Q: What does HISS give for PTeS2 (P1)?
A: The calculated E<sub>gap</sub> is 1.87 eV.

Q: What does HSE06 hybrid DFT give for O<sub>9</sub>Sr<sub>3</sub>Ti<sub>2</sub>Zr (P-3m1, No. 164)?
A: The calculated E<sub>gap</sub> is 3.72 eV.